Q: What does DFT (r2SCAN) give for Cl incorporated on the P sublattice (Cl_P) in tetragonal ordered In0.5Al0.5P (#115)?
A: The distance from the Cl atom to its nearest neighbour, Al (charge +2) is 2.55 Å, the displacement of the Cl atom from the lattice site (charge +2) is 0.08 Å, the distance from the Cl atom to its nearest neighbour, Al (charge 0) is 2.34 Å and the displacement of the Cl atom from the lattice site (charge 0) is 0.99 Å.

Q: What does DFT (r2SCAN) give for Cl incorporated on the P sublattice (Cl_P) in cubic ordered In0.25Al0.75P (#215) (ordered alloy)?
A: The distance from the Cl atom to its nearest neighbour, Al (charge 0) is 2.31 Å and the displacement of the Cl atom from the lattice site (charge 0) is 1.04 Å.